Hf2MoNbN4 (P-6m2) / WC (remark: doubtful: it includes the strain energy of another functional's geometry) / heat of formation -1.26 eV per atom